Computed values

orthorhombic Ca₂PrSi₄ (space group Immm, #71) | DFT-r2SCAN | ΔHf -0.62 eV per atom
cubic Mg₃Ni₂Ge (space group Fd-3m, #227) | r²SCAN+DMFT at 600 K with a fixed double counting (remark: with mostly assumed scattering) | S²σ (paramagnetic, DMFT, T = 600 K) 0.1 μW/(cm K²) | κel (DMFT, PM phase, T = 600 K) 35.7 W/(m K)
orthorhombic ScHf₂Ga₃ (space group Amm2, #38) | DFT-r2SCAN | net spin moment 0.00 Bohr magnetons per atom
AcSiS3 (space group P21/c) | r²SCANh | calculated band-gap energy 3.72 eV
Mn3Pd7 (space group C2/m), (001) surface | DFT-r2SCAN | surface energy 1.79 J/m^2
rhombohedral Ba₃Co₂O₉ (space group R-3c, #167) | DFT-HSE06 | calculated band-gap energy 1.83 eV
monoclinic CsHgI₃ (space group C2/m, #12) | G0W0 from r²SCAN (with r²SCAN's spin-orbit coupling added) | calculated direct QP gap (G₀W₀+SOC) 3.37 eV | calculated minimum direct gap minus fundamental gap from G0W0 with spin-orbit coupling 0.00 eV
orthorhombic Sr₂Sb₂O₇ (space group Imma, #74) | HSE06 with spin-orbit coupling where it matters, at 300 K | density of states effective mass for electrons mde with the HSE06 hybrid functional 0.33 mₑ